DFT results

Compound  Symmetry  Functional  Volume per atom [Å3/atom]
tetragonal Ca₃STe₂  #139  rev-vdW-DF2  28.8